DFT results

fcc Pd (100) on top of MAX-phase Ti2AlN (10-10)
functional: r2SCAN+rVV10
work of separation: 3.56 J/m²
shortest distance across: 2.25 Å
contact potential: 1.15 eV

cubic TiN (100) on top of cubic Cs2GeF6 (110)
functional: r2SCAN+rVV10
remark: this method failed a lab check: work of separation
work of separation: 0.498 J/m²